Computed values

PET-OMAD-S (machine-learned potential) gives ordered Cu2Si0.75Ge0.25 [I4mm, no. 107] a highest zone-centre vibration of the computed cell of 339.2 cm⁻¹ and an energy of mixing from Cu2Ge and Cu2Si in the P4/nmm structure of 4.055 meV/atom. SevenNet-0 (machine-learned potential) gives Au4Cu2ZrPbTe8 [Amm2, no. 38] a highest zone-centre vibration of the computed cell of 173.8 cm⁻¹ and an energy of mixing from Au2CuPbTe4 and Au2CuZrTe4 in the I-42m structure of 3.084 meV/atom.